{"compound": "O interstitial near SiO2 on both polar faces of Al0.25Ga0.75N", "system": "0.5 Å into the amorphous SiO2 from interface 2, the N face, (000-1), of Al0.25Ga0.75N against SiO2, bonded to 1 Ga + 1 Si at charge +2, bonded to 1 Ga + 1 Si at charge -2", "method": "r2SCAN", "remark": "one site in one model; shallow levels aren't counted; includes a wider rearrangement of the stack; the defect moves or rebonds away from this site; its depth differs with its charge", "stable charge state q at EF = EV (Al0.25Ga0.75N) [e]": 1, "equilibrium charge state with EF at the conduction band edge of Al0.25Ga0.75N [e]": -2}